First-principles data

At the HSE06 level, YPt2B2C [I4/mmm] shows a N(E) within ~0.4 eV of E_F of 0.258 states/eV per atom, a Hill shear modulus of 94.06 GPa, an aggregate Young's modulus Y (VRH) of 246.8 GPa, a second-order elastic constant C11 of 328.1 GPa, a second-order elastic constant C12 of 184.1 GPa and a second-order elastic constant C13 of 137.2 GPa. According to PET-MAD-S 1.6 (machine-learned potential), hexagonal CaCdPH [No. 186] has a min. optical phonon freq. at Γ (imag. as negative) of 68.77 1/cm. According to WC, a neutral Cd-on-Zn antisite in CdZn3Sn2O8 [R-3m] (28-atom cell) has a calculated highest occupied to lowest unoccupied eigenvalue gap of 0.370 eV. At the PBEsol+DMFT level, a neutral missing Ga atom (VGa) in cubic manganese iron gallium nitride Mn6FeGaN2 [No. 225] (40-atom cell) shows a largest lasting magnetic moment of any d shell in the paramagnetic regime of 3.274 μ_B and a largest instantaneous d-shell magnetic moment of 3.502 μ_B. According to MVS, Bi substituting for Al in RuAl2 [I4/mmm] (1 in 18) has a R at 589 nm of 40.30 %, a real part of the complex refractive index at 589 nm of 4.308, a k (589 nm) of 0.830, a real part of the complex refractive index at 193 nm of 2.231 and a k (193 nm) of 2.622. According to r2SCAN, Ga replacing Ni (GaNi) (4-fold site) in hexagonal nickel molybdenum oxide Ni2Mo3O8 [No. 186] (1 in 4) has an a of 5.743 angstrom, a lattice parameter c of 9.829 angstrom, an average bond length at the dopant site (4 nearest neighbors) of 1.860 angstrom and a relative change in mean atomic volume of -0.242 %. At the PBEsol level, Ga replacing Mg (GaMg) in tetragonal MgCu2Zn4 intermetallic [No. 139] (1 in 4) shows a N(E) within ~0.4 eV of E_F of 0.310 states/eV per atom. According to HSE06, orthorhombic manganese iron germanide MnFeGe(0 1 0) [No. 59] (9.4 Å film) has a calculated electronic band gap of 0.00 eV.